DFT results

* amorphous C61H24B15 at 2.814 g/cm³: r²SCAN+rVV10 (remark: a learned potential made the glass; the glass is under strong stress) harmonic heat capacity at 500 K 1.43 J/(g K), harmonic heat capacity at 600 K 1.66 J/(g K)
* non-crystalline Hf0.76Si0.17Al0.07OxNy (N/(N+O) = 0.5): r²SCAN+rVV10 (remark: a learned potential made the glass) harmonic heat capacity at 100 K 0.115 J/(g K), harmonic heat capacity at 150 K 0.169 J/(g K), harmonic heat capacity at 200 K 0.214 J/(g K), harmonic heat capacity at 250 K 0.250 J/(g K), harmonic heat capacity at room temperature 0.277 J/(g K), harmonic heat capacity at 400 K 0.314 J/(g K)